Calculated properties

one N2 molecule on free-standing graphene with a single-ring six-atom vacancy cluster edged by 6 C-H groups (one H per rim carbon) by r2SCAN+rVV10 -> ΔZPE at the permeation transition state relative to the gas phase 0.052 eV